First-principles data

When a boron–sulfur defect pair (B_C–S_C) in 4H-silicon carbide (4H polytype, charge +1, Cs symmetry) is calculated with RPBE at r2SCAN's lattice, the mean B–Si distance (defect B to 4 Si neighbours) is 1.902 Å.